{"compound": "monoclinic HfO2", "space_group": "P21/c", "system": "Ti on Hf's site next to interstitial N, net spin 1 μB at charge -2 and 0 μB at charge -3, in a metastable form at charge -2", "method": "HISS", "remark": "one charge is never the lowest (negative U); the same atoms are lower as another defect; such values missed their lab check", "lattice relaxation energy in charge state -2, starting from the relaxed structure of charge state -3 [eV]": 2.01, "Huang–Rhys factor S for relaxation in charge state -2 from the geometry of charge state -3": 77, "effective harmonic phonon energy of the q = -2 potential energy curve in the -2/-3 configuration coordinate diagram [meV]": 23, "lattice relaxation energy in charge state -3, starting from the relaxed structure of charge state -2 [eV]": 1.74, "Huang–Rhys factor S for relaxation in charge state -3 from the geometry of charge state -2": 66, "effective harmonic phonon energy of the q = -3 potential energy curve in the -2/-3 configuration coordinate diagram [meV]": 23}
{"compound": "4H-SiC", "space_group": "P63mc", "system": "Mg on Si's site next to interstitial C, on the quasi-cubic site of Si, net spin 1 μB at charge -1 and 0 μB at charge -2", "method": "r²SCAN", "remark": "such values missed their lab check", "lattice relaxation energy in charge state -1, starting from the relaxed structure of charge state -2 [eV]": 0.46, "Huang–Rhys factor S for relaxation in charge state -1 from the geometry of charge state -2": 6.3, "effective harmonic phonon energy of the q = -1 potential energy curve in the -1/-2 configuration coordinate diagram [meV]": 67, "lattice relaxation energy in charge state -2, starting from the relaxed structure of charge state -1 [eV]": 0.45, "Huang–Rhys factor S for relaxation in charge state -2 from the geometry of charge state -1": 6.1, "effective harmonic phonon energy of the q = -2 potential energy curve in the -1/-2 configuration coordinate diagram [meV]": 68}
{"compound": "monoclinic Ga2O3", "system": "palladium-on-gallium substitution (Pd_Ga), on the Ga site with 6 O neighbours at a mean 2.00 Å, net spin 1 μB at charge 0 and 2 μB at charge -1", "method": "DD-r2SCAN", "remark": "such values missed their lab check", "lattice relaxation energy in charge state 0, starting from the relaxed structure of charge state -1 [eV]": 1.30, "Huang–Rhys factor S for relaxation in charge state 0 from the geometry of charge state -1": 24, "effective harmonic phonon energy of the q = 0 potential energy curve in the 0/-1 configuration coordinate diagram [meV]": 49, "lattice relaxation energy in charge state -1, starting from the relaxed structure of charge state 0 [eV]": 1.40, "Huang–Rhys factor S for relaxation in charge state -1 from the geometry of charge state 0": 29, "effective harmonic phonon energy of the q = -1 potential energy curve in the 0/-1 configuration coordinate diagram [meV]": 44}
{"compound": "zinc-blende ZnS", "space_group": "F-43m", "system": "vacancy of S, net spin 1 μB at charge +1 and 0 μB at charge 0", "method": "DD-r2SCAN", "remark": "one charge is never the lowest (negative U); such values missed their lab check", "lattice relaxation energy in charge state +1, starting from the relaxed structure of charge state 0 [eV]": 1.35, "lattice relaxation energy in charge state 0, starting from the relaxed structure of charge state +1 [eV]": 1.32}
{"compound": "MgO", "space_group": "Fm-3m", "system": "Zr on Mg's site, net spin 1 μB at charge +1 and 2 μB at charge 0", "method": "r²SCAN", "remark": "such values missed their lab check", "lattice relaxation energy in charge state +1, starting from the relaxed structure of charge state 0 [eV]": 1.20, "Huang–Rhys factor S for relaxation in charge state +1 from the geometry of charge state 0": 15, "effective harmonic phonon energy of the q = +1 potential energy curve in the +1/0 configuration coordinate diagram [meV]": 76, "effective harmonic phonon energy of the q = 0 potential energy curve in the +1/0 configuration coordinate diagram [meV]": 75, "luminescence band width at 0 K for capture of a hole by the defect with charge 0 [eV]": 0.69}
{"compound": "rutile TiO2", "space_group": "P42/mnm", "system": "Pt on Ti's site, net spin 0 μB at charge 0 and 1 μB at charge -1", "method": "r²SCAN", "remark": "depends on the cell's size; from an extrapolated curve; such values missed their lab check", "lattice relaxation energy in charge state -1, starting from the relaxed structure of charge state 0 [eV]": 0.42, "Huang–Rhys factor S for relaxation in charge state -1 from the geometry of charge state 0": 7.9}
{"compound": "cubic diamond (C)", "system": "indium on a lattice site (In_C), net spin 2 μB at charge +1 and 1 μB at charge 0", "method": "HISS", "remark": "such values missed their lab check", "lattice relaxation energy in charge state +1, starting from the relaxed structure of charge state 0 [eV]": 0.20, "Huang–Rhys factor S for relaxation in charge state +1 from the geometry of charge state 0": 3.0, "effective harmonic phonon energy of the q = +1 potential energy curve in the +1/0 configuration coordinate diagram [meV]": 67, "lattice relaxation energy in charge state 0, starting from the relaxed structure of charge state +1 [eV]": 0.24, "Huang–Rhys factor S for relaxation in charge state 0 from the geometry of charge state +1": 3.1, "effective harmonic phonon energy of the q = 0 potential energy curve in the +1/0 configuration coordinate diagram [meV]": 78}
{"compound": "cubic Y2O3", "space_group": "Ia-3", "system": "Ge on Y's site, on the Y site with 6 O neighbours at a mean 2.28 Å, net spin 0 μB at charge -1 and 1 μB at charge -2, in a metastable form at charge -1", "method": "r²SCAN", "remark": "such values missed their lab check", "lattice relaxation energy in charge state -1, starting from the relaxed structure of charge state -2 [eV]": 1.46}